Simulation summary

At the HSE06 level, interstitial H next to interstitial H in 4H-SiC in P63mc (4H polytype, charge -1, spin 1/2, about C1 symmetry, nucleus: Si with 1 H at 1.81 Å and 4 C at 1.89 to 1.94 Å, 3.88 Å from the atom with the most spin) (remark: this charge is never the stable one; the isotropic part lacks core polarization) shows a ²⁹Si principal hyperfine coupling constant (smallest in magnitude) of -58.9 MHz, a median-magnitude eigenvalue of A(²⁹Si) of -59.7 MHz and a largest-magnitude principal value of the ²⁹Si hyperfine tensor of -72.9 MHz.
At the HSE06 level, the Mn_{i} defect in silicon (charge +1, spin 2, about C3v symmetry, nucleus: Si with 4 Si at 2.35 to 2.36 Å, 4.53 Å from the atom with the most spin, mean of 6 alike) (remark: the isotropic part lacks core polarization) shows a ²⁹Si principal hyperfine coupling constant (smallest in magnitude) of -1.97 MHz, a median-magnitude eigenvalue of A(²⁹Si) of -2.07 MHz and a largest-magnitude principal value of the ²⁹Si hyperfine tensor of -2.89 MHz.
According to HSE06, interstitial C in beta-Si3N4 in P63/m (charge +1, spin 1/2, about C1 symmetry, nucleus: Si with 4 N at 1.70 to 1.74 Å, 2.42 Å from the atom with the most spin) (remark: the isotropic part lacks core polarization) has a ²⁹Si principal hyperfine coupling constant (smallest in magnitude) of -59.0 MHz, a median-magnitude eigenvalue of A(²⁹Si) of -59.2 MHz and a largest-magnitude principal value of the ²⁹Si hyperfine tensor of -70.0 MHz.